DFT results

When an unsupported 6-cation-layer Hf0.5Zr0.5O2 (-111) slab cleaved from the monoclinic P21/c phase (Hf and Zr in alternate planes, bare, doped with 1 Ti for Hf per 44 Å² cell, dopants in the outermost cation layer) is calculated with r²SCAN+rVV10 (remark: not checked against measurements), the mean CN_eff(Ti) is 3.1, the average Ti bond length is 1.835 angstrom, the average q_Bader(Ti) is 2.26 e and the average bond vector change in regions remote from the dopants is 0.00 angstrom.